Calculated properties

Within optB88-vdW//rev-vdW-DF2, CH₃CH₂OH adsorbed on the MeCp-precovered Rh(111) surface (1.9 MeCp/nm²) (lateral cell area: 1.57 nm²) (remark: the same calculation in rev-vdW-DF2 missed its lab check on clean surfaces; the clean surface's cell may differ in width; it binds differently on the clean surface) is found to have a weakening of adsorption relative to the clean surface (positive if weaker) of 0.08 eV. an adsorbed hydrogen atom on an iridium (111) surface already carrying 1.2 cyclopentadienyl ligands per square nanometer (lateral cell area: 1.61 nm²) was studied in r2SCAN+rVV10//rev-vdW-DF2 (remark: the same calculation in rev-vdW-DF2 missed its lab check on clean surfaces; the clean surface's cell may differ in width), where its weakening of adsorption relative to the clean surface (positive if weaker) equals 0.04 eV. Within optB88-vdW//rev-vdW-DF2, CH₃O adsorbed on the MeCp-precovered Ru(0001) surface (1.9 MeCp/nm²) (lateral cell area: 1.59 nm²) (remark: the same calculation in rev-vdW-DF2 missed its lab check on clean surfaces; the clean surface's cell may differ in width) is found to have a weakening of adsorption relative to the clean surface (positive if weaker) of 0.04 eV. CH₃OH adsorbed on C₆H₆-precovered Mo(321) with 1.2 C₆H₆ per nm² (lateral cell area: 1.67 nm²) was studied in RPBE//rev-vdW-DF2 (remark: the same calculation in rev-vdW-DF2 missed its lab check on clean surfaces; the clean surface's cell may differ in width), where its weakening of adsorption relative to the clean surface (positive if weaker) equals 0.07 eV.